[r2SCAN] orthorhombic Mg₅Hf (Cmmm): heat of formation = 0.12 eV per atom
[PBEsol+DMFT] L12 Al₃Ti (Pm3̄m), (001) plane strained biaxially by +0.5%: largest long-lived d-shell local moment in the paramagnetic state = 0.177 μB, largest instantaneous d-electron local moment = 1.656 μB, quasi-particle mass in units of the bare band mass = 1.135
[PBEsol] HfTaIn4 (P4/mmm), +2% biaxial strain in the (001) plane: N(E) within ~0.2 eV of EF = 0.521 states/eV per atom, elastic strain energy = 9.520 meV atom⁻¹, average in-plane stress (tensile positive) = 3.282 GPa
[PBEsol+SOC] cubic In₂Au (Fm3̄m), -1.6% uniaxial deformation along [111] (remark: without LO-TO splitting): ω_max(Γ) = 128 cm⁻¹
[MACE-MPA-0+D3(BJ) (machine-learned potential)] tetragonal CdSiN₂ (I4̄2d): heat of formation = -0.71 eV per atom
[PBEsol+SOC] LiSrAs (P4/nmm): calculated direct gap Eg,dir = 0.684 eV
[optB88-vdW] Pb5C2Ge2Sn (R3m): heat of formation = 0.79 eV per atom
[PBEsol] orthorhombic TlCo₃Mn₂ (Cmmm): bulk modulus K = 183 GPa